We ran r²SCAN on P segregated at the Σ3 (111)[1-10] symmetric tilt grain boundary in fcc Ir (substituting for Ir on the boundary plane, one solute atom per 0.77 nm²) (remark: this method missed its lab check) and found that its E_seg relative to a substitutional site in bulk Ir (negative if bound) is -0.18 eV.